Computed values

[r2SCAN+D3(BJ)] Al1 Ga3 S2 Se2 in No. 156, under uniaxial strain of +2.4% in the [1-100] direction: hole mass (harmonic mean over directions) = 0.443 m_e, energy relative to the unstrained cell = 3.999 meV/atom, uniaxial stress, positive in tension = 2.398 GPa
[r²SCAN] YAP (yttrium orthoaluminate): hole mass (harmonic mean over directions) = 1.048 m_e
[TASK] Hf1 Se4 Te1 in No. 10: hole mass (harmonic mean over directions) = 0.341 m_e
[r²SCAN] Cd7 Hg1 S6 Se2 in No. 156: hole mass (harmonic mean over directions) = 0.308 m_e
[GGA-PBEsol] Cl6 Cs2 Cu1 Ir1 in No. 225 (remark: doubtful: the gap is so narrow that the bands may be inverted): hole mass (harmonic mean over directions) = 2.108 m_e
[r2SCAN+D4] Ga2SeS in R3m, -1% biaxial strain in the (0001) plane: hole mass (harmonic mean over directions) = 0.428 m_e, energy relative to the unstrained cell = 2.171 meV/atom, mean in-plane stress, positive in tension = -1.452 GPa
[r²SCAN] As4 Pt4 Zr3 in No. 121, in the Zr3Pt4Sb4 lattice (remark: doubtful): hole mass (harmonic mean over directions) = 0.236 m_e
[GGA-PBEsol] Ba5Sb2OS in P4/mmm: hole mass (harmonic mean over directions) = 0.209 m_e, shear modulus (Hill average) = 22.02 GPa, Young's modulus (Hill average) = 55.53 GPa, elastic constant C11 = 73.89 GPa, elastic constant C12 = 19.51 GPa
[r²SCAN] PbSbAsO6 in P312, on the lattice of BaSbAsO6: hole mass (harmonic mean over directions) = 0.710 m_e, shear modulus (Hill average) = 41.21 GPa, Young's modulus (Hill average) = 106.6 GPa, elastic constant C11 = 219.3 GPa, elastic constant C12 = 95.55 GPa
[r2SCAN+rVV10] C18H16S2 in No. 14 (remark: doubtful): hole mass (harmonic mean over directions) = 2.720 m_e
[r2SCAN+D3(BJ)] C6H14P4O4Te2 in No. 2, -1.2% equibiaxial strain in (001): hole mass (harmonic mean over directions) = 1.907 m_e
[GGA-PBEsol] lithium zinc arsenide in No. 186: hole mass (harmonic mean over directions) = 0.150 m_e, shear modulus (Hill average) = 37.57 GPa, Young's modulus (Hill average) = 94.00 GPa, elastic constant C11 = 120.0 GPa, elastic constant C12 = 57.24 GPa
[GGA-PBEsol] cubic caesium tantalate (remark: doubtful): hole mass (harmonic mean over directions) = 0.580 m_e
[optB88-vdW] C5H3BrN2Se2 in P1, at 4 GPa: hole mass (harmonic mean over directions) = 1.114 m_e
[r2SCAN+D3(BJ)] C8H18N4O6 in No. 14, at 2 gigapascals (remark: doubtful): hole mass (harmonic mean over directions) = 5.494 m_e
[optB88-vdW] indium selenide chloride in No. 156 (remark: doubtful): hole mass (harmonic mean over directions) = 0.493 m_e
[r2SCAN+D4] thiourea in No. 14, at 8 gigapascals: hole mass (harmonic mean over directions) = 1.301 m_e
[OFR2] Cl5 Mo1 O1 Rb2 in No. 107, -1% equibiaxial strain in (110) (remark: doubtful): hole mass (harmonic mean over directions) = 2.406 m_e
[TASK] Li1 Lu1 O2 in No. 141, biaxially strained by +1.5% in the (110) plane, cell otherwise fixed: hole mass (harmonic mean over directions) = 1.113 m_e
[r2SCAN+D4] C6H5FN2 in No. 2, at 6 gigapascals (remark: doubtful): hole mass (harmonic mean over directions) = 3.234 m_e
[rVV10] CH3GeNO in No. 62, at 2 gigapascals: hole mass (harmonic mean over directions) = 2.558 m_e
[rev-vdW-DF2] HgBr in I4/mmm: hole mass (harmonic mean over directions) = 0.747 m_e
[GGA-PBEsol] CdGePAs in Pc (remark: doubtful: the gap is so narrow that the bands may be inverted): hole mass (harmonic mean over directions) = 0.058 m_e
[SCAN] As1 I1 Te1 in No. 156: hole mass (harmonic mean over directions) = 0.507 m_e